Calculated properties

We ran r2SCAN+rVV10 on BaSrPb2Br8 (#47) and found that its normalized first moment of the occupied Br 4p projected density of states about the VBM is -1.32 eV.

We ran r2SCAN+rVV10 on LiBaCeSe3 (#63) and found that its normalized first moment of the occupied Se 4p projected density of states about the VBM is -2.83 eV.

When TlAgCdCl6 (P-31c) is calculated with r2SCAN+rVV10, the normalized first moment of the occupied Cd 4d projected density of states about the VBM is -7.41 eV, the chlorine 3p occupation number per atom is 5.5 and the normalized first moment of the occupied Cl 3p projected density of states about the VBM is -2.39 eV.

We ran r2SCAN+rVV10 on K3AgPu2S6 (#12) and found that its normalized first moment of the occupied Pu 5f projected density of states about the VBM is -1.43 eV, its sulfur 3p occupation number per atom is 4.7 and its normalized first moment of the occupied S 3p projected density of states about the VBM is -2.13 eV.